Calculated properties

Compound & System & Method & Remark & Equilibrium length of the product's newly created Sn-O bond [Å] \\
\hline
amorphous SiO$_{2}$ with 4.1 × 10¹⁴ OH groups/cm² & reaction O-H* + O-SnI3* → (O)2SnI2* + HI (later ligand exchange; following O-H* + SnI4 → O-SnI3* + HI; the grafted Sn is bonded to one O of the surface), cell area 1.45 nm² & r2SCAN+rVV10 & one patch of a glass that a learned potential made & 1.99 \\